First-principles data

V_Ga near the interface of HfO₂ with the (110) face of GaAs, d = 3.3 Å from interface 2 into GaAs, bottom (110) face of GaAs facing HfO₂, 4-fold As coordination by HISS (remark: one site in one model; shallow levels aren't counted; the defect moves or rebonds away from this site) -> stable charge state q at E_F = E_V (GaAs) 3 e, thermodynamically stable charge state at E_F = E_CBM in GaAs -3 e
interstitial H near the interface of Al2O3 on As-terminated GaAs(001), 2.4 Å into the GaAs from interface 2, the lower As-terminated (001) face of GaAs against Al2O3, bonded to 1 As at charge +1, bonded to 1 Ga at charge -1 by DFT (r2SCAN) (remark: one site in one model; shallow levels aren't counted; its depth differs with its charge) -> stable charge state q at E_F = E_V (GaAs) 1 e, thermodynamically stable charge state at E_F = E_CBM in GaAs -1 e
P vacancy near the pseudomorphic In₀.₅Ga₀.₅P/GaAs(001) interface, 6.3 Å from interface 1 on the In₀.₅Ga₀.₅P side, at a site with 2 Ga and 2 In nearest neighbours by TASK (remark: one site in one model; shallow levels aren't counted; includes a wider rearrangement of the stack) -> stable charge state q at E_F = E_V (GaAs) 1 e, thermodynamically stable charge state at E_F = E_CBM in GaAs -3 e